Computed values

Calculations on BiCl5K2 (space group #62) with HSEsol yield a calculated least direct gap of 4.41 eV, a calculated band gap with spin-orbit coupling of 3.57 eV, a density of 3.57 g/cm³ and an energy above competing phases of -18 meV/atom.